{"formula": "methylated a-SiO2 representing SiOCH, with surface densities of 2.8 nm⁻² for Si-CH3 and 1.4 nm⁻² for OH", "case": "TaCl5 adsorbed on a full inhibitor layer of (dimethylamino)trimethylsilane (bound by SiMe3(NMe2) + H* → SiC3H9* + C2H7N; 0.7 per nm²), lateral cell area: 1.45 nm²", "xc": "optB88-vdW//r²SCAN+rVV10", "remark": "not checked against measurements; one patch of a glass that a learned potential made; the slab may have a lower form", "molecular adsorption energy (negative if bound) [eV]": -0.71}